Computed values

bulk GaAs (F-43m) in which 1.56% of the gallium sites are occupied by hafnium (impurity density 3.4×10²⁰ cm⁻³), periodically doped with neutral impurities, r2SCAN cell parameters from before doping, excluding SOC by DFT (r2SCAN) (remark: the same calculation in HSE06 missed its lab check; dopant states pin the Fermi level, so the carrier count is an estimate) -> rise of the absorption edge (undoped host with as many electrons in rigid bands) 0.355 eV, optical effective mass (undoped host with as many electrons in rigid bands) 0.104 m_e, unscreened plasma energy (undoped host with as many electrons in rigid bands) 0.477 eV
Ga DB (As_2O back-bonded) near Al2O3/In0.5Ga0.5As(001) with cation termination, 0.5 Å into the In0.5Ga0.5As from interface 1, the upper cation-terminated (001) face of In0.5Ga0.5As against Al2O3, total charge 0, reaction: among the atoms of Ga-H + HCl, a step that breaks Cl-H and forms In-Cl, Al-O and H-H by hybrid DFT (HSE06) (remark: one path at one site in one model; a more direct path may be much lower; the H2 is bound to the site; an end point may not be fully relaxed; the products have a lower arrangement; not checked against measurements) -> reverse barrier 0.10 eV
O vacancy occupied by a single H atom in amorphous Ga-Sn-Zn-O (Ga:Sn:Zn = 1:2:4), E_F = E_CBM, μ referenced to ½O2 and ½H2 by HSE06 (relaxed in HSE06) (remark: a learned potential made the glass; not checked against measurements; some of its traps are shallow in r2SCAN, and may ionise in a larger cell; at some sites another trap is over 1 eV lower) -> standard deviation over sites of the formation energy (charge -1) 0.41 eV
initially bare WO3(001) (monoclinic phase), 2.8 O/nm² exchanged, 2 Br in for every O out, removal of one surface atom as WO2Br2(g), A = 1.08 nm² per surface cell by r2SCAN+rVV10 (remark: not checked against measurements; an upper bound) -> removal energy (at the easiest site found, with any ligands taken from the surface) 3.70 eV
partially F-terminated AlN(0001) (three F to every four top Al atoms), surface Al atom (bonded to H and 3 N; 1.9 Å below the adsorbate-free surface's top heavy atom) beside intact adsorbed SiH4, at a coverage of 1.00/nm² by r2SCAN ΔSCF on r2SCAN+rVV10 geometries (remark: its lab check passed, but had no case like this; the slab has an unscreened polarization field; the slab's own field lowers the top's lines by roughly 0.55 eV against the substrate's; its calibration, in a metal, may not carry over; a bond of the surface opens) -> core-level Al 2p3/2 binding energy (from the vacuum level of the adsorbate-free surface, calibrated to one measured line) 80.31 eV
0.25 ML O(hcp)/Ru(0001)-(2×2), C atom (bonded to N and 3 C; one of 2 alike) of intact adsorbed SiH2(NHtBu)2, at a coverage of 0.57/nm² by r2SCAN on r2SCAN+rVV10 geometries (remark: at best metastable, as a reacted form is lower) -> Bader charge of C (ground state) 0.42 e, Bader charge of C (with the core hole, counting its charge) -0.68 e, adsorbate's gain of Bader electrons with the core hole (which overstates the charge transfer) 0.30
rutile stannic oxide, Y substituting for Sn (YSn), charge 0, spin 1/2, about Cs symmetry, nucleus: Sn with 6 O at 1.99 to 2.15 Å, 2.15 Å from the atom with the most spin by hybrid DFT (HSE06) -> net spin on the atom (in its Voronoi cell) -0.006 electrons, net s spin on the atom (in its PAW sphere) -0.003 electrons, net p spin on the atom (in its PAW sphere) -0.006 electrons, net d spin on the atom (in its PAW sphere) -0.003 electrons, net f spin on the atom (in its PAW sphere) 0.001 electrons
tetragonal titanium monoaluminide (space group No. 123), freestanding 2.95-nm-thick (110)-oriented thin film, indices referred to the 4-atom cell, 21 layers, both surfaces Al-terminated, 300 K, current along [1-10] by DFT (r2SCAN) (remark: not checked against measurements; magnetic here, unlike the bulk, perhaps spuriously; functionals differ widely on its moments) -> ballistic conductance per width 23.5 G₀/nm, ballistic conductance per cross-sectional area 0.617 ×10¹⁵ S/m², ratio to the bulk's ballistic conductance per area 0.733, ratio to the bulk's conductivity (at the same constant relaxation time) 0.659, share of the ballistic conductance in the majority spin channel 51 %
monoclinic hafnium dioxide (space group No. 14), C-Si pair (CO–SiHf), charge -1, spin 1/2, on the O site with 4 Hf at a mean 2.20 Å, about C1 symmetry, nucleus: Si with 3 O at 1.66 to 1.74 Å and 1 C at 1.85 Å, part of the defect, 1.85 Å from the atom with the most spin by hybrid DFT (HSE06) (remark: this charge is never the stable one; the isotropic part lacks core polarization) -> isotropic ²⁹Si hyperfine coupling a 47.3 MHz, axial ²⁹Si hyperfine coupling b (A∥ = a + 2b) -1.45 MHz
breakdown of CHCHCHCHCCH already adsorbed on Hf/N-terminated HfN(100) into CHCHCHCH* and CHC* by RPBE//rev-vdW-DF2 (remark: a much lower path may exist) -> activation barrier from the adsorbed reactant 1.20 eV
clean GaAs(110), reaction H2S(g) → SH* + H* (dissociative adsorption; SH goes to the Ga atom and H to the As atom) at two top atoms that face each other across a trough (bare Ga and bare As), 1.35 nm² cell by r2SCAN+rVV10 -> Bader charge of the reacting Ga atom at the transition state 0.84 e, Bader charge of the reacting As atom at the transition state -0.57 e, Bader charge of the reacting S atom at the transition state -0.39 e, Bader charge of the reacting H atom at the transition state 0.08 e
Os (space group P63/mmc), La migration by the vacancy mechanism, on Os's site, paired with a vacancy of Os by PBEsol on r2SCAN geometries (remark: not checked against measurements; may not be converged with the cell's size) -> solute-vacancy binding energy (positive if they attract) 2.62 eV